DFT results

monoclinic Cu2CdSnTeSe3 (Cm); r2SCAN+rVV10; free path beyond which half of the heat is carried at 300 K by the Boltzmann equation in r2SCAN: 125.6 nm; share of the heat-carrying phonons' scattering that is by four-phonon collisions in r2SCAN with dispersion forces at 300 K: 17.7 %
RuIr2Te6 (C2/m); r²SCAN; free path beyond which half of the heat is carried at 300 K by the Boltzmann equation in r2SCAN: 64.3 nm; share of the heat-carrying phonons' scattering that is by four-phonon collisions at 300 K by the Boltzmann equation in r2SCAN: 5.1 %
14H-SiC (P3m1); r²SCAN; free path beyond which half of the heat is carried at 300 K by the Boltzmann equation in r2SCAN: 540.6 nm; mean lattice thermal conductivity with one isotope of each element at 300 K by the Boltzmann equation in r2SCAN: 382.43 W/(m K); share of the heat-carrying phonons' scattering that is by four-phonon collisions at 300 K by the Boltzmann equation in r2SCAN: 1.1 %
cubic Zr3Al2O (P4_132); r²SCAN; free path beyond which half of the heat is carried at 300 K by the Boltzmann equation in r2SCAN: 68.2 nm; share of the heat-carrying phonons' scattering that is by four-phonon collisions at 300 K by the Boltzmann equation in r2SCAN: 1.9 %